First-principles data

We ran GGA-PBEsol on PtPd6Ag2 (space group C2/m) and found that its bulk modulus is 189 GPa.